[r²SCAN] Ga3Hg3SbAs2Te3 (space group Cm, #8): average bond length from Sb to its 4 closest atoms = 2.715 Å, average bond length from As to its 4 closest atoms = 2.547 Å
[HSE] ZnCdSi2Sb3P (space group P1, #1): average bond length from Sb to its 4 closest atoms = 2.656 Å